Within rev-vdW-DF2, Ni(CH3CH(CH2)NC(CH3)NCH(CH3)CH3)(iPr-amd) adsorbed on Ni/Si-terminated NiSi(010) (axes b < a < c) (iPr-amd: N,N'-diisopropylacetamidinate) (remark: the surface itself rearranges; some starts fell apart, so it may be short-lived) is found to have a nearest surface Si distance from adsorbate Ni of 2.28 angstrom, a shortest Ni-Ni bond length at the adsorbate/surface interface of 2.52 angstrom, a nearest surface Si distance from adsorbate C of 1.92 angstrom, a nearest surface Si distance from adsorbate N of 1.82 angstrom, a r_max(C–C), adsorbate-internal bonds of 1.54 angstrom and a longest C-N bond length in the adsorbate of 1.49 angstrom.